DFT results

* parallel bilayer of H-MoTe2 midway between AbA BcB and AbA CaC stacking, compressive normal stress of 4 GPa across the layers, letters run bottom to top, capital letters denote anions: rev-vdW-DF2 (remark: not checked against measurements; sensitive to the choice of valence shells) generalized stacking fault energy (enthalpy) relative to AbA BcB 60.10 meV per unit cell, perpendicular distance between facing atomic planes of neighbouring layers 3.180 Å